DFT results

When N8PbSi5 (space group F-43m) is calculated with PBEsol, the enthalpy of formation is -0.72 eV per atom.
When Ba2O6SnTi (space group Fm-3m) is calculated with rigid-ion Morse (force field), the atomic volume is 13.4 Å3/atom.